DFT results

| Compound | Space group | System | Method | Remark | Result |
|---|---|---|---|---|---|
| an adatom of O on free-standing monolayer 1T-HfSe2 | - | - | r2SCAN+rVV10 | the same atoms are lower as another defect; not checked against measurements | E^f[D^0] with O₂(g) as the reservoir -0.80 eV |
| 3C-silicon carbide | F4̄3m | iridium incorporated on the silicon sublattice | r2SCAN with HSE06 band edges | a charge may not be stable | highest stable defect charge state 2 e |
| fluorinated monoclinic HfO₂(1̄11) surface at a F coverage of 18.3 nm⁻² | - | reaction Hf* + F* + Ga(NMe2)3(g) → Hf(NMe2)* + GaF(NMe2)2(g) at a top Hf atom (originally bonded to already come out onto the surface, 6.3 Å from its site, and has 6 F), 1.31 nm² supercell with the surface rebuilt | HSE06-D3(BJ)//r2SCAN+rVV10 | not checked against measurements; the surface has many rebuilt forms, and lower ones may exist; the surface is metastable, as it has a lower form | reaction energy of the ligand uptake step 0.17 eV |
| O-site vacancy in 1:5 In:Ga amorphous oxide (cation atomic ratio) | - | sample-averaged, E_F = CBM, ½O₂ reference | HSE06 (relaxed in HSE06) | a learned potential made the glass; not checked against measurements | sum of the lowest formation energy and the long-range migration barrier, charge +2 4.47 eV |
| third transition state in the aqueous cleavage of the Si-N bond of Si(OSiH3)3-NHSiH3 (a cluster model of silicon oxynitride) by HF | - | 3 further explicit waters, etchant at 1 mol/L, associative path; at this point: Si-N breaks | B3LYP-D4/C-PCM | - | Si–N(leaving group) distance 2.462 Å; abs(ν_imag) 188 1/cm |
| 2H-MoSe2 (P63/mmc) with V on 3.12% of the Mo sites (5.0×10²⁰ cm⁻³) | - | bulk layered crystal, periodic array of neutral dopants, at the undoped r2SCAN+rVV10 lattice, no spin-orbit coupling | TASK on r2SCAN+rVV10 geometries | not checked against measurements | free-hole count per dopant 1 |
| a-GaZnO (Ga:Zn = 1:2) | - | Zn atom (bonded to 4 O; 3.71 Å from the defect) at interstitial H (charge -1; as H on metal; nearest metals Zn at 1.7 Å, Zn at 1.7 Å, Zn at 2.6 Å, Ga at 2.6 Å and Zn at 3.4 Å) | DFT (r2SCAN) | not checked against measurements; a learned potential made the glass; usually not the lowest form at this charge; without the cell's charged background, about 0.2 eV higher per unit of positive charge; with the core hole its sign may differ | Zn 1s binding energy shift in the initial-state approximation, relative to the Zn mean in the pristine film -0.09 eV; initial-state zinc 1s core-electron binding energy minus that of the same atom without the defect -0.15 eV |
| Si₃H₈(ads) → SiH₃SiHSiH₃(ads) + H(ads) on MoSi₂(112) (tetragonal, Si termination, O precoverage 12.1 nm⁻²) | - | A = 1.24 nm² | harmonic transition-state theory on optB88-vdW//rev-vdW-DF2 | the same calculation in rev-vdW-DF2 missed its lab check on clean surfaces' barriers; the layer has a lower arrangement that the search missed; the surface itself rearranges; may include a further rebuilding of the surface | log10 of the reactive sticking coefficient at 300 °C, neglecting site blocking by the layer -8.3 |
| Si(100)-(2×1), with one H on each dimer atom | - | etch step (*Si)2(*SiH)SiH + HF(g) + H2O(g) → (*Si)2SiHF + *SiH2 + H2O(g) (HF breaking the Si-Si dimer bond, with H2O as the proton's relay), 1.18 nm² cell | ωB97M-V//r2SCAN+rVV10 with a CCSD(T) cluster correction | not checked against measurements | coadsorption energy of the two molecules before reaction (negative = bound) -0.61 eV; reaction energy from the separated reactants to the separated products -1.21 eV; reaction energy from the separated reactants to the adsorbed products, before desorption -1.46 eV; desorption energy of the product molecule 0.25 eV |
| polar orthorhombic (Pca21) ZrO2 with Y on 3.12% of the cation sites, Sc on 3.12% of the cation sites and compensating vacancies on 1.56% of the O sites | - | stress-free, one quasi-random Zr30YScO63 cell | r2SCAN+rVV10 | - | Q_Bader(Y), mean 2.25 e; Q_Bader(Zr), mean 2.69 e; Q_Bader(Sc), mean 2.09 e; Q_Bader(O), mean -1.35 e |
| polar Pca2₁ HfO₂ with cation-site Sc and anion-site H fractions of 3.12% and 1.56% respectively | - | cell and ions relaxed to zero stress, single Hf₃₁ScO₆₃H SQS cell, single-domain state, 1 along the long axis, 3 along P measured from the fluorite phase | r2SCAN+rVV10 | not checked against measurements | elastic tensor component C44 96 GPa; elastic tensor component C55 98 GPa; elastic tensor component C66 138 GPa |
| InNi₂Lu₂ | P4/mbm | after r2SCAN structural relaxation | LAK + Boltzmann transport with a constant relaxation time | the same calculation in r2SCAN missed its lab check on Hall coefficients for a constant mean free path | ordinary Hall coefficient R_0 at 295 K in a weak field parallel to a (negative for electron-like carriers) -1.65 ×10⁻¹⁰ m³/C; weak-field ordinary Hall constant at 295 K for a c-axis field (positive if hole-like) -3.00 ×10⁻¹⁰ m³/C; ordinary Hall coefficient R_0 in the weak-field limit at 295 K, averaged over directions (negative for electron-like carriers) -2.10 ×10⁻¹⁰ m³/C |
| dangling bond on a silicon atom with two nitrogen and one oxygen nearest neighbors, in the vicinity of the Si₂N₂O/Si(001) interface | - | 3.4 Å into the amorphous Si2N2O from interface 2, total charge 0, reaction: Si• + NH3 → Si-NH2 + H | r2SCAN + transition-state theory with a kT/h prefactor | one path at one site in one model; the bonds that change differ from those named; the released atom ends up bonded, not free; not checked against measurements | zero-point-corrected log10 of the reverse reaction rate in s⁻¹ at 125 °C -2.0; zero-point-corrected log10 of the reverse reaction rate in s⁻¹ at 400 °C 4.3 |
| hydroxylated α-Al₂O₃(0001) with a bridging OH density of 15.3 nm⁻² | - | band of the bend of OH bonded to two Al (the 2nd highest in wavenumber of 3 such; 2 modes per cell) at the reacting site after the step O-H* + SiMe3(NMe2) → O-SiMe3* + HNMe2, simulation cell of 1.4 nm² | r2SCAN+rVV10 | not checked against measurements; the product may have lower forms; less sure, as it couples to atoms that were held | infrared intensity per cell for polarization perpendicular to the surface 4.4 km/mol |
| reaction Rh(CH2CHCHCH2)Cp(g) + 5/6 chd(g) → Rh(s) + 3/2 C6H6(g) + CpH(g) + 4/3 H2(g) | - | chd: 1,3-cyclohexadiene | RPBE//rev-vdW-DF2 | this method missed its lab check, putting depositions too far uphill | reaction energy (electronic) -0.83 eV; Δ_rG at 200 °C, p_i = 1 bar for every gas -2.30 eV; Δ_rG at 300 °C, p_i = 1 bar for every gas -2.55 eV; Δ_rG at 400 °C, p_i = 1 bar for every gas -2.80 eV |
| low-density a-InGaZnO₄ model with ρ = 4.75 g·cm⁻³ | - | Ga atom (bonded to 4 O; 3.82 Å from the defect) at interstitial H (charge -1; as a hydroxyl; nearest metals Zn at 2.5 Å, In at 2.6 Å, Zn at 2.6 Å, In at 3.0 Å and Zn at 3.0 Å) | LAK on r2SCAN geometries | such values missed their lab check; a learned potential made the glass; it may ionize in a larger cell; metals trap two of the electrons, and in HSE06 such forms are almost never as stable as charge +1; the sign means little, as η is near 1 | ⁷¹Ga quadrupolar coupling constant C_Q 8.7 MHz |
| C | Fd-3m | slip by 1/2[1-10] on (111), in the glide set | LDA on r2SCAN geometries | not checked against measurements | unstable stacking-fault energy, also relaxed sideways 5781 mJ/m² |
| β-Ga2O3 | C2/m | Mg on Ga's site, in its lowest form at each charge | DD-r2SCAN | not checked against measurements | lowest principal elastic dipole moment at charge -1 and E_F = E_v (positive sign: defect expands the lattice) 2.8 eV; median eigenvalue of P_ij for q = -1 and E_F = E_v (positive = lattice expansion) 3.8 eV; largest principal value of the elastic dipole tensor in charge state -1 with the Fermi level at the VBM (positive for lattice expansion) 4.5 eV |
| Cs atom dissolved interstitially in amorphous Al₂O₃ | - | net charge +1, mean of the cells | DFT (r2SCAN) | a learned potential made the glass | Bader charge of Cs at the transition state of migration 0.78 e; N↑ − N↓ at the saddle point of migration 0 μB; nearest-neighbor distance of Cs at the transition state of migration 2.53 Å; transition-state strain energy of the glass matrix for migration 5.32 eV |
| metal-ferroelectric-metal stack of (001)-oriented P4mm PbZr₀.₅Ti₀.₅O₃ and Cu(001) electrodes at zero bias | - | 17 cation planes thick, ending in PbO, ordered alloy, fcc Cu strained to fit the film, single domain | r2SCAN+rVV10 | not checked against measurements; an interface reacted | P_z(film center)/P_z(bulk) 100 % |
| N_Se adjacent to V_Se in the same Se plane, free-standing 2H-WSe₂ single layer | - | - | hybrid DFT (HSE06) | such sites, shapes and spins missed their lab check | N_↑ − N_↓ (q = +1) 0.0 μB; d_min(N–W) in charge state +1 1.98 Å; Bader net charge on nitrogen in charge state +1 -1.29 e; N_↑ − N_↓ (q = 0) 1 μB; d_min(N–W) in charge state 0 1.98 Å; Bader net charge on nitrogen in charge state 0 -1.29 e |
| Y₅Ge₃C | P6₃/mcm | after r2SCAN structural relaxation | PBEsol + Boltzmann transport with a constant mean free path | the same calculation in r2SCAN missed its lab check; so anisotropic that a polycrystal's value can lie far from the mean | ordinary Hall coefficient R_0 at 295 K in a weak field parallel to a (negative for electron-like carriers) 9.92 ×10⁻¹⁰ m³/C; weak-field ordinary Hall constant at 295 K for a c-axis field (positive if hole-like) -21.7 ×10⁻¹⁰ m³/C; ordinary Hall coefficient R_0 in the weak-field limit at 295 K, averaged over directions (negative for electron-like carriers) -0.630 ×10⁻¹⁰ m³/C |
| aqueous [Ni(C2H3N)(H2O)5]²⁺ | - | octahedral, triplet, ligand bound by 1 N; ligand, in any protonation state: acetonitrile | ωB97M-V/SMD//B3LYP-D4 with 12 explicit outer waters | - | net intrinsic atomic orbital charge of the outer-sphere water molecules 0.59 e |
| model 2 of an amorphous SiO₂ film on amorphous InGaZnO₄ | - | N on O's site with added H (charge +4; spin moment 2 μB; 2.6 Å into the amorphous InGaZnO4 from the interface; nearest its centre are O at 1.5 Å, H at 1.6 Å and N at 1.6 Å) in a stack | PBEsol on HSE06 geometries | atoms' shifts narrowly missed their lab check; one small model of the interface; includes a wider rearrangement of the stack | defect-induced O 1s BE shift in the initial-state approximation (one atom, 1.5 Å from the defect center) 3.62 eV; defect-induced Zn 2p BE shift in the initial-state approximation (one atom, 1.7 Å from the defect center) 1.55 eV; defect-induced O 1s BE shift in the initial-state approximation (one atom, 2.0 Å from the defect center) 0.81 eV; defect-induced O 1s BE shift in the initial-state approximation (one atom, 2.2 Å from the defect center) 1.57 eV; defect-induced O 1s BE shift in the initial-state approximation (one atom, 2.9 Å from the defect center) 0.20 eV; defect-induced O 1s BE shift in the initial-state approximation (one atom, 3.1 Å from the defect center) 0.82 eV |